DFT results

The band of the antisymmetric B-O stretch of OH bonded to B (one mode per cell) at the reacting site before the step B-O-H* + Hf(NMe2)4 → B-O-Hf(NMe2)3* + HNMe2 (earlier: BCl3 binds at O-H and loses Cl as HCl, then H2O replaces the grafted group's Cl with OH, releasing HCl (twice)) on α-cristobalite SiO2(101) with 4.9 single silanols per nm² (1.6 nm² cell) was studied in GGA-PBEsol (remark: not checked against measurements; rough, from few k-points), where its infrared intensity (per cell, summed over both in-plane directions) equals 480 km/mol.